rev-vdW-DF2 run on CH2 on Mo(110) with 6.2 preadsorbed I atoms per nm², surface cell area 1.12 nm² (remark: this method missed its lab check on clean surfaces) finished: formation energy relative to CH4(g) and H2(g) = 0.59 eV, adsorption energy penalty vs. the clean surface (positive = weaker binding) = 0.34 eV
RPBE//rev-vdW-DF2 run on cyclo[CH2CH2CH2CHCHCH] surface species on rhodium (100) (remark: the same calculation in rev-vdW-DF2 missed its lab check) finished: formation energy relative to CH4(g) and H2(g) = 6.03 eV
RPBE//rev-vdW-DF2 run on atomic Si adsorbate/Pt(111) system (remark: the same calculation in rev-vdW-DF2 missed its lab check) finished: formation energy relative to SiH4(g) and H2(g) = -1.42 eV
HSE06 run on single As vacancy near where Al2O3 meets the Ga-terminated (001) face of GaAs, 7.6 Å into the GaAs from interface 1, the upper cation-terminated (001) face of GaAs against Al2O3, at a site bonded to 4 Ga, Fermi level at the VBM of GaAs, against grey As (remark: one site in one model; the defect moves or rebonds away from this site; not converged with the cell's size; not checked against measurements) finished: formation energy, charge state -2 = 5.55 eV, formation energy, charge state -3 = 6.24 eV
PBEsol on r2SCAN geometries run on OsAl (Pm-3m), neutral Os vacancy (remark: not checked against measurements) finished: formation energy referenced to bulk Os = 1.39 eV
RPBE//rev-vdW-DF2 run on ZrI2 at Al-terminated ZrAl3(110) (D0₂₃ phase) (remark: the same calculation in rev-vdW-DF2 missed its lab check) finished: formation energy referenced to solid Zr and gas-phase HI and H2 = -3.62 eV
optB88-vdW//rev-vdW-DF2 run on adsorbed CoCl on CoSi(100) (mixed Co/Si termination, Co precoverage 20.5 nm⁻²), surface cell area 1.17 nm² (remark: the same calculation in rev-vdW-DF2 missed its lab check on clean surfaces) finished: formation energy referenced to solid Co and gas-phase HCl and H2 = -1.36 eV, adsorption energy penalty vs. the clean surface (positive = weaker binding) = -0.45 eV
HSE06 run on interstitial oxygen near the interface between HfSiO4 and Si(001), 0.5 Å into the Si from interface 2, the lower (001) face of Si against HfSiO4, bonded to 3 Si at charge +2, bonded to 2 Si at charge -2, Fermi level at the VBM of Si, against O2 molecules (remark: one site in one model; its rebonding leaves an atom further out short of a bond; not checked against measurements) finished: formation energy, charge state -1 = -0.09 eV, formation energy, charge state -2 = 0.87 eV
r2SCAN run on Hf on In's site near the interface of amorphous HfO2 on amorphous In2O3, 3.0 Å into the amorphous In2O3 from interface 1, at a site bonded to 6 O, Fermi level at the VBM of amorphous In2O3, against hcp Hf and tetragonal In (remark: one site in one model; not checked against measurements) finished: formation energy, charge state +2 = -7.39 eV, formation energy, charge state +1 = -7.62 eV
HISS run on an O vacancy near the interface of amorphous HfO2 on monolayer WS2, 5.1 Å into the amorphous HfO2 from interface 2, at a site bonded to 3 Hf, Fermi level at the VBM of monolayer WS2, against O2 molecules (remark: one site in one model; the defect moves or rebonds away from this site; not converged with the cell's size; a lower structure may be missing; not checked against measurements) finished: formation energy, charge state +2 = -0.98 eV
r2SCAN run on substitutional indium (In_Hf) near the interface in an amorphous HfO2-on-In3GaZn2O8 stack, both layers amorphous, in a-HfO2 at 0.7 Å from interface 2, site with 8 bonds to O, EF set at the a-In3GaZn2O8 valence-band edge, against tetragonal In and hcp Hf phases (remark: one site in one model; not checked against measurements) finished: formation energy, charge state 0 = 7.64 eV, formation energy, charge state -1 = 7.91 eV
HISS run on interstitial hydrogen near the interface between Al2O3 and Si(001), 0.0 Å into the amorphous Al2O3 from interface 2, the lower (001) face of Si against Al2O3, bonded to 1 Si at charge +1, bonded to 1 Si at charge -1, Fermi level at the VBM of Si, against H2 molecules (remark: one site in one model; its rebonding leaves an atom further out short of a bond; not checked against measurements) finished: formation energy, charge state 0 = 1.27 eV